Calculations on C on Si's site next to interstitial C in 4H-SiC [P63mc] (4H polytype, charge -1, spin 1/2, on the quasi-cubic site of Si, about Cs symmetry, nucleus: Si with 4 C at 1.88 Å, 2.72 Å from the atom with the most spin, mean of 2 alike) with r2SCAN on HSE06 geometries (remark: the isotropic part lacks core polarization) yield an isotropic HFCC of ²⁹Si of -67.1 MHz and a ²⁹Si dipolar hyperfine coupling T (A∥ = a_iso + 2T) of -3.72 MHz.